Computed values

Calculations on RbTaI6 (F-43m) with r2SCAN+rVV10 yield a ΔE$_f$ of -0.8 eV/atom.

With r2SCAN meta-GGA, we obtain for TiTaCr$_4$ (F$\bar{4}$3m, #216) a ΔE$_f$ of 0.0 eV/atom.

Calculations on ordered CaMg$_{0.5}$Zn$_{1.5}$ (R$\bar{3}$m, #166) with r2SCAN meta-GGA yield a ΔE$_f$ of -0.2 eV/atom.

With r2SCAN meta-GGA, we obtain for Sr$_2$HgOsO$_6$ (R3, #146) a ΔE$_f$ of -1.8 eV/atom.